DFT results

crystal, space group, system, functional, result
Ba5Nb5O17 (barium niobium oxide), Immm, -, r2SCAN meta-GGA, computed VBM–CBM gap 0.0 eV
Li2TeCl6, P-31m, -, r2SCAN+rVV10, bulk modulus 17 GPa
Ni2Ga3 intermetallic, P-3m1, -, r2SCAN meta-GGA, calculated density 7.98 g/cm^3; cohesive energy (E_coh) 3.99 eV per atom; density of states at the Fermi energy 0.259 per eV per atom
InGeSe, R-3m, (0001) facet, the study of adsorption in HSE06 (starting from r2SCAN's structures), HSE06 adsorption energy of O 2.87 eV; HSE06 adsorption energy of S 1.93 eV; difference in adsorption energies (O minus S) at the HSE06 level 0.93 eV